Zr2SnC MAX phase (P63/mmc): calculated and measured properties

Young's modulus
- calculated, PBE0: 214 GPa
- calculated, GGA-PBE: 201 GPa
- calculated, optB88-vdW: 202 GPa
- calculated, BLYP: 176 GPa
- calculated, optB86b-vdW: 211 GPa
- calculated, MS2: 217 GPa
- calculated, r2SCANh: 216 GPa
- calculated, rVV10: 195 GPa
- calculated, r²SCAN: 215 GPa
- calculated, HSE: 221 GPa
- calculated, GGA-PBEsol: 222.1 GPa
- calculated, HSEsol: 232 GPa
- calculated, HSE06+D3: 249 GPa
- calculated, DFT-LDA: 224 GPa
- measured: 178 GPa (211 MAX phase)

Lattice constant a
- calculated, r2SCAN0: 3.351 Å
- calculated, HSE06+D3: 3.297 Å
- calculated, HSE: 3.35 Å
- calculated, optB86b-vdW: 3.365 Å
- calculated, optB88-vdW: 3.385 Å
- calculated, r2SCAN+D4: 3.368 Å
- calculated, GGA-PBEsol: 3.338 Å
- calculated, PBE0: 3.349 Å
- calculated, DFT-LDA: 3.315 Å
- calculated, GGA-PBE: 3.378 Å
- calculated, r²SCAN: 3.379 Å
- calculated, PBE+D3: 3.336 Å
- calculated, revPBE: 3.388 Å
- calculated, vdW-DF3-opt2: 3.364 Å
- measured: 3.358 Å (211 MAX phase)

Thermal expansion at 300 K
- calculated, PBEsol, fully quasi-harmonic: 7.6 10⁻⁶/K
- calculated, r²SCAN: 8 10⁻⁶/K
- calculated, PBEsol, quasi-harmonic to first order: 7.4 10⁻⁶/K
- calculated, r2SCAN, quasi-harmonic to first order: 7.7 10⁻⁶/K
- calculated, GGA-PBEsol: 7.6 10⁻⁶/K
- measured: 8.3 10⁻⁶/K (211 MAX phase, polycrystal, dilatometry)

Density
- calculated, GGA-PBE: 7.159 g/cm³
- calculated, GGA-PBEsol: 7.39 g/cm³
- calculated, r²SCAN: 7.19 g/cm³
- calculated, r2SCAN+rVV10: 7.25 g/cm³
- measured: 7.16 g/cm³
- measured: 7.2 g/cm³ (theoretical density from lattice parameters)

Lattice constant c
- calculated, rev-vdW-DF2: 14.58 Å
- calculated, r2SCAN+D3: 14.6 Å
- calculated, GGA-PBE: 14.7 Å
- calculated, MS2: 14.66 Å
- calculated, optB86b-vdW: 14.58 Å
- calculated, PBE0: 14.68 Å
- calculated, r2SCAN0: 14.65 Å
- calculated, DFT-LDA: 14.48 Å
- calculated, r²SCAN: 14.63 Å
- calculated, B3LYP: 14.73 Å
- calculated, r2SCAN+rVV10: 14.62 Å
- calculated, HSE: 14.7 Å
- calculated, GGA-PBEsol: 14.57 Å
- calculated, SCAN: 14.55 Å
- measured: 14.57 Å (211 MAX phase)
- measured: 14.6 Å